| crystal | symmetry | functional | remark | formation energy [eV per atom] |
|---|---|---|---|---|
| NiSbTe | P2₁3 | DFT (LDA) | doubtful: it includes the strain energy of another functional's geometry | -0.25 |
| ordered CdS₀.₅Se₀.₅ | Pmmn | SevenNet-l3i5 (machine-learned potential) | - | -0.49 |
| HfTi3C2 | P-3m1 | hybrid DFT (HSE06) | - | -0.73 |
| Ta₂Re₂W₃ | Cm | BEEF-vdW | doubtful: it includes the strain energy of another functional's geometry | -0.12 |
| Pb₂CdTe₃ | P-3m1 | DFT-PBEsol | - | -0.33 |
| RbK2Bi | P-6m2 | DFT-PBEsol | - | -0.37 |
| W2Mo3S6Se4 | Cm | HSE06+D3(BJ) | doubtful: it includes the strain energy of another functional's geometry | -0.90 |
| Rh₄CoAl₅ | P4/mmm | DFT (LDA) | doubtful: it includes the strain energy of another functional's geometry | -1.02 |
| Sb₅Se₅S₂ | C2/m | BEEF-vdW | doubtful: it includes the strain energy of another functional's geometry | -0.18 |
| Tl₂LiAgIBrCl₂ | Pmm2 | DFT (r2SCAN) | - | -1.11 |
| CdSnSeTe | R3m | r²SCAN+D3(BJ) | - | -0.26 |
| Cu₄MoW₃O₁₄ | P1 | DFT (r2SCAN) | - | -1.73 |